PBE gives SnGe2SiO8 (P2) an average bond length from Ge to its 6 closest atoms of 1.931 Å.